DFT-r2SCAN run on Rh segregated at the Σ5 (310)[001] symmetric tilt grain boundary in bcc Mo, Mo substitutional site, 2.1 Å off the boundary plane, 1 solute/0.78 nm² (remark: this method missed its lab check) finished: E_seg vs. substitutional solute in bulk Mo (E_seg < 0: segregation favored) = -0.62 eV